Simulation summary

Calculations on the reaction Ru(tmm)(CO)3 → Ru(tmm)(CO)2* + CO* (Ru(tmm)(CO)3 = tricarbonyl(trimethylenemethane)ruthenium) at a full inhibitor layer of pivalic acid (bound by tBuCOOH → C5H9O2* + ½ H2; 3.8 per nm²), less one molecule per cell, on bare Ru(0001) (1.57 nm² cell, gas at 10 Pa) with transition-state theory on rev-vdW-DF2//r2SCAN+rVV10 (remark: not checked against measurements; from a constrained structure, not a true saddle; the inhibitors move aside, over an unknown barrier; the rate leaves out the wait in a deeper state, so may be far too fast; the top may be a constrained point on the way into the layer; with estimated vibrations) yield a log10(k/s⁻¹) from the adsorbed state at 250 °C of 4.7.
With transition-state theory on optB88-vdW//r2SCAN+rVV10, we obtain for the reaction O-H* + Mo(NtBu)2(NMe2)2 → O-Mo(NtBu)(NHtBu)(NMe2)2* (Mo(NtBu)2(NMe2)2 = bis(tert-butylimido)bis(dimethylamido)molybdenum) on β-Si3N4(0001) with 6.0 OH/nm² and 6.0 NH/nm² (at a gas pressure of 10 Pa, in a 1.50 nm² simulation cell) (remark: r2SCAN+rVV10 missed its lab check on sticking probabilities; a lower path may exist; the slab has a lower form; with estimated vibrations) a log10(k/s⁻¹) from the adsorbed state at 250 °C of 6.4.
With transition-state theory on HSE06-D3(BJ)//r2SCAN+rVV10, we obtain for the reaction MoCl5 → MoCl4* + Cl* at a full inhibitor layer of benzenethiol (bound by PhSH + OH* → C6H5S* + H2O; 2.7 per nm²), less one molecule per cell, on non-crystalline Al2O3 with 7.2 surface OH groups per square nanometer (at a gas pressure of 10 Pa, in a 1.11 nm² simulation cell) (remark: not checked against measurements; its electronic state is in doubt; one patch of a glass that a learned potential made; the slab has a lower form; with estimated vibrations) a log10(k/s⁻¹) from the adsorbed state at 400 °C of 6.4.
Calculations on the reaction Si-H* + SiMe3(NMe2) → Si-SiMe3* + HNMe2 (SiMe3(NMe2) = (dimethylamino)trimethylsilane) on H-terminated Si0.5Ge0.5(100)-(2×1) (one H per dimer atom) (at a gas pressure of 10 Pa, in a 1.22 nm² simulation cell) with transition-state theory on ωB97M-V//r2SCAN+rVV10 (remark: r2SCAN+rVV10 missed its lab check on sticking probabilities; one random arrangement of the alloy; with estimated vibrations) yield a log10(k/s⁻¹) from the adsorbed state at 250 °C of -2.7.